{"compound": "β-Si3N4(0001) with surface densities of 6.0 nm⁻² for NH2 and 6.0 nm⁻² for NH", "system": "loss peak (mostly the scissor of NH2 bonded to Si) in the infrared difference spectrum (after less before, reacting groups only, field normal to the surface, 20 cm-1 line width) of the step N-MoF5* + NH3 → N-MoF4(NH2)* + HF (earlier: MoF6 binds at N-H and loses F as HF; one surface proton had also moved), simulation cell of 1.5 nm²", "method": "r2SCAN+rVV10", "remark": "such values missed their lab check in r2SCAN+rVV10; the product may have lower forms", "harmonic wavenumber [cm-1]": 1555}
{"compound": "H–Si(100)(2×1) with one Si–H bond per dimer atom", "system": "Cl atom (in Cl2Si; bonded to Si; one of 2 alike) of reacted SiCl2 (inserted into a surface Si-Si bond), adsorption density 0.85 nm⁻²", "method": "PBEsol ΔSCF on r2SCAN+rVV10 geometries", "remark": "not checked against measurements; other products may be lower", "core-level Cl 2p3/2 binding-energy shift (relative to Cl bonded to Si in gaseous SiCl2) [eV]": -2.26}
{"compound": "InGaZnO4 in a low-density amorphous state at 5.24 g/cm³", "system": "In atom (neighbours O at 2.05, 2.08, 2.19, 2.19 and 2.20 Å; nearest metal Zn at 3.03 Å; 4.69 Å from the defect) at an O vacancy (charge +1; the missing O was bonded to 2 Ga and 1 Zn; nearest metals Ga at 1.8 Å, Zn at 2.1 Å, Ga at 2.5 Å, In at 3.4 Å and In at 3.7 Å)", "method": "LAK on r2SCAN geometries", "remark": "not checked against measurements; a learned potential made the glass; the isotropic part lacks core polarization; this form is never the stable one in HSE06", "isotropic ¹¹⁵In hyperfine coupling [MHz]": 29.1, "principal ¹¹⁵In hyperfine value (smallest in size) [MHz]": 27.7, "principal ¹¹⁵In hyperfine value (middle in size) [MHz]": 28.4, "principal ¹¹⁵In hyperfine value (largest in size) [MHz]": 31.0}
{"compound": "substrate-free HfO2 film with a thickness of 5 cation layers, cut parallel to the (111) plane of the polar Pca21 crystal", "system": "polarization along c, chlorine substituted for oxygen 2:1 on both surfaces, 1 O replaced per surface per 45 Å² cell", "method": "r2SCAN+rVV10", "remark": "not checked against measurements; the k-mesh can miss a band edge", "electron affinity (from the bulk band edge, polarization's positive face) [eV]": 2.17, "electron affinity (from the bulk band edge, polarization's negative face) [eV]": 4.22}
{"compound": "bond scission of adsorbed Mo(C2H5)F2 that gives Mo(C2H5)F* and F* on molybdenum (110)", "method": "optB88-vdW//rev-vdW-DF2", "remark": "the same calculation in rev-vdW-DF2 missed its lab check; the saddle has no imaginary mode on a rigid slab", "activation barrier from the adsorbed reactant [eV]": 0.44}
{"compound": "wurtzite GaN", "space_group": "P6_3mc", "system": "Sn dopant on a Ga site adjacent to a vacant Ga site, total spin moment of 2 μB in the 0 charge state and 1 μB in the -1 charge state", "method": "r2SCAN", "remark": "the carrier moves to other atoms on the way, and a lower barrier may exist; from an extrapolated curve; such barriers missed their lab check, and real ones can be far lower", "classical capture barrier from the configuration-coordinate curves (electron capture at charge 0) [eV]": 1.15}
{"compound": "reaction Ru(tmm)(CO)3* → Ru(CO)3* + tmm* on Ru(0001) precovered with 10.1 H per nm²", "system": "1.59 nm² cell, tmm: trimethylenemethane", "method": "harmonic transition-state theory on RPBE//rev-vdW-DF2", "remark": "the search may have missed a lower arrangement of the layer; DFT didn't follow the whole path; may be too fast, as any rise to the separated fragments isn't counted", "log10 of the reaction probability per collision from the gas (300 °C, if the layer doesn't block it)": -8.1}
{"compound": "quartz (SiO2)", "space_group": "P3_221", "system": "Si self-interstitial, charge +1, spin 1/2, about C1 symmetry, nucleus: O with 2 Si at 1.60 to 1.64 Å, 2.78 Å from the atom with the most spin", "method": "DD-PBE0 on HSE06 geometries", "remark": "the state is in doubt", "isotropic ¹⁷O hyperfine coupling a [MHz]": -36.2, "axial ¹⁷O hyperfine coupling b (A∥ = a + 2b) [MHz]": -7.43, "quadrupole coupling eQVzz/h of ¹⁷O [MHz]": -5.45, "net spin on the atom (in its Voronoi cell) [electrons]": 0.066}
{"compound": "gaseous Hf(NH2)3", "system": "name: triamidohafnium", "method": "ωB97M-V//ωB97X-D3(BJ)", "change in the cation's energy on relaxing from the neutral's geometry [eV]": -0.20, "change in the anion's energy on relaxing from the neutral's geometry [eV]": -0.06}
{"compound": "(O2)_i in amorphous In–Ga–Zn–O (In:Ga:Zn = 3:2:1)", "system": "EF = E_CBM, with respect to O2(g), site bordering a void, geometry at charge 0: spin-triplet O2, both O atoms without metal bonds", "method": "HSE06 (relaxed in HSE06)", "remark": "a learned potential made the glass; not checked against measurements, and a related check on crystals missed; without dispersion; one site in one model", "formation energy (charge 0) [eV]": 0.45, "formation energy (charge -1) [eV]": 0.64}
{"compound": "α-Al2O3", "space_group": "R-3c", "system": "Cl on O's site next to Ge on Al's site, charge 0, atom: Ge with 5 O at 1.95 to 2.42 Å and 1 Cl at 2.46 Å, part of the defect", "method": "PBEsol ΔSCF on r2SCAN geometries", "remark": "such values missed their lab check", "core-level Ge 2p binding-energy shift (relative to Ge on Al's site at charge +1) [eV]": -2.22}
{"compound": "H-occupied O vacancy in amorphous In-Ga oxide with In:Ga = 1:1", "system": "site neighbors: 2 × In and 1 × Ga, 3-site mean, Fermi level: CBM, references: ½O2, ½H2", "method": "HSE06", "remark": "a learned potential made the glass; not checked against measurements; some of its traps are shallow in r2SCAN, and may ionise in a larger cell", "formation energy (charge -1) [eV]": 4.78}
{"compound": "monoclinic ZrO2", "system": "vacant O site, O sublattice position coordinated by 4 Zr atoms, mean separation 2.21 Å, total spin magnetization 1 μB (charge state +1), 0 μB (charge state 0), metastable state of the +1 defect", "method": "HISS + one-dimensional multiphonon theory with HSE06 coupling", "remark": "other routes probably dominate; near or past the s-wave limit, so it only shows fast capture; such values missed their lab check badly, and real capture can be far faster", "direct multiphonon capture cross-section at 300 K (electron capture at charge +1) [cm²]": 9.2e-16}
{"compound": "a free-standing (210) film of 5 cation layers cut from rock salt (Fm-3m) MgO", "system": "bare", "method": "r2SCAN+rVV10", "remark": "not checked against measurements; the k-mesh can miss a band edge", "ionisation energy (mean of both faces) [eV]": 5.49, "electron affinity (mean of both faces) [eV]": 2.22, "computed band gap (counting any surface states) [eV]": 3.3}
{"compound": "wurtzite Zn0.67Mg0.33O with Ca on 8.33% of the cation sites", "system": "stress-free, one quasi-random Zn28Mg16Ca4O48 cell, single domain", "method": "r2SCAN+rVV10", "remark": "not checked against measurements", "elastic constant C11 [GPa]": 194, "elastic constant C12 [GPa]": 119, "elastic constant C13 [GPa]": 106, "elastic constant C33 [GPa]": 163, "elastic constant C44 [GPa]": 42}
{"compound": "gas-phase reaction cyclo[CH(SiH3)CHCHCHCH] → cyclo[C(SiH3)CHCHCHCH] + H", "method": "a collision-limit estimate on ωB97M-V//PBE0-D3(BJ) with Lindemann falloff", "remark": "not checked against measurements", "log10 of an upper bound on the rate constant in s⁻¹ (300 °C, in 100 Pa of N2)": -14.5}